Calculations on an In atom (bonded to 5 O; 3.02 Å from the defect) at interstitial H (charge -1; as a hydroxyl; nearest metals Ga at 2.2 Å, Ga at 2.5 Å, Ga at 2.7 Å, Zn at 2.8 Å and In at 3.0 Å) in amorphous InGaZnO4 with r²SCAN (remark: not checked against measurements; a learned potential made the glass; metals trap two of the electrons, and in HSE06 such forms are almost never as stable as charge +1; includes a lasting rearrangement of the glass; without the cell's charged background, about 0.2 eV higher per unit of positive charge; with the core hole its sign may differ) yield an initial-state indium 1s core-electron binding energy minus its mean value in the film without defects of -0.35 eV and an In 1s binding energy shift in the initial-state approximation, relative to the same atom without the defect of -0.28 eV.